Simulation summary

the reaction Mo(cyclo[C(CH2CH2)CHCHCHCH])(EtCp)* → Mo(EtCp)* + cyclo[C(CH2CH2)CHCHCHCH]* on Mo(110) by rev-vdW-DF2 (remark: this method puts whole depositions too far uphill) → reaction energy with each species adsorbed separately -0.11 eV
amorphous HfO2 with 6.7 OH per nm², carrying the product of Ru(dmbd)(CO)3 → Ru(dmbd)(CO)2* + CO, reaction Ru(dmbd)(CO)2* + H2 → RuH(CO)2(dmbd·H)* (and then RuC8H12O2 leaves to the gas), 1.19 nm² cell by optB88-vdW//r2SCAN+rVV10 (remark: not checked against measurements; one patch of a glass that a learned potential made; the precursor's own reaction is doubtful) → reaction energy from the separated reactants to the adsorbed products, with the surface annealed -0.39 eV, overall reaction energy, separated reactants to separated products (annealed surface) 0.63 eV, reaction energy for desorption of the gaseous product 1.02 eV
clean Ru(0001), reaction HCOOH → O2CH* + H* (by O-H scission), surface cell area 1.01 nm² by RPBE//r2SCAN+rVV10 (remark: not checked against measurements) → reaction energy from the separated reactants to the adsorbed products -0.92 eV
the reaction AlH(acac)* → Al(acac)* + H* on Rh(111), acac: acetylacetonate by RPBE//rev-vdW-DF2 (remark: this method puts whole depositions too far uphill) → reaction energy with each species adsorbed separately 0.02 eV
clean Cu(111), reaction ethanedithiol → C2H5S2* + H* (by S-H scission; ethanedithiol = 1,2-ethanedithiol), surface cell area 0.88 nm² by optB88-vdW//r2SCAN+rVV10 (remark: not checked against measurements) → reaction energy from the separated reactants to the adsorbed products, with the surface annealed -1.60 eV
a-SiO₂ with a surface OH coverage of 4.1 per nm², reaction O-H* + Ta(NMe2)5 → O-Ta(NMe2)4* + HNMe2 (Ta(NMe2)5 = pentakis(dimethylamido)tantalum) at a full inhibitor layer of acetic acid (bound by AcOH + OH* → C2H3O2* + H2O; 3.4 per nm²), less one molecule per cell,, surface cell area 1.45 nm² by r2SCAN+rVV10 (remark: not checked against measurements; one patch of a glass that a learned potential made; the slab has a lower form) → reaction energy from the separated reactants to the adsorbed products -0.62 eV, reaction energy between isolated reactants and isolated products -1.27 eV
bare W(110), reaction ethanedithiol → C2H5S2* + H* (by S-H scission; ethanedithiol = 1,2-ethanedithiol), 1.13 nm² cell by RPBE//r2SCAN+rVV10 (remark: not checked against measurements) → reaction energy from the separated reactants to the adsorbed products -2.84 eV